[DFT-HSE06] cassiterite (tin(IV) oxide), gallium-antimony pair (Ga_Sn–Sb_Sn), charge +1, spin 1/2, about Cs symmetry, nucleus: Sn with 6 O at 2.07 Å, 4.66 Å from the atom with the most spin (remark: the isotropic part lacks core polarization): isotropic ¹¹⁹Sn hyperfine coupling constant A_iso = 14.4 MHz, anisotropic part (A∥ − a)/2 of the ¹¹⁹Sn hyperfine interaction = 0.41 MHz